First-principles data

## HfO2 [Pca21], F on O's site next to Y on Hf's site, charge -1, spin 1/2, on the O site with 3 Hf at a mean 2.10 Å, about C1 symmetry, nucleus: O with 3 Hf at 2.05 to 2.17 Å and 1 Y at 2.91 Å, 2.17 Å from the atom with the most spin
r2SCAN on HSE06 geometries results
remark: this charge is never the stable one; the electron may be partly the host's own; in a test radical the isotropic part was over 25% off the all-electron value
isotropic ¹⁷O HFCC: -16.5 MHz
¹⁷O anisotropic hfi parameter (A∥ − a)/2: -5.79 MHz